HSE12s gives InRh5Ta4 (P4/mmm) an electronic density of states near the Fermi level (within about 0.2 eV) of 0.607 states/eV per atom. DFT-r2SCAN predicts that the (110) face of CoLaP2Pd (P4/nmm) (4.1 Å film) has an electronic density of states near the Fermi level (within about 0.2 eV) of 0.457 states/eV per atom. r2SCAN+rVV10 predicts that Hf2CoSn (P21/m) has an electronic density of states near the Fermi level (within about 0.2 eV) of 0.701 states/eV per atom. HSE12s gives the (101) face of Al4Pd5Ta (P4/mmm) (5.8 Å film) an electronic density of states near the Fermi level (within about 0.2 eV) of 0.444 states/eV per atom.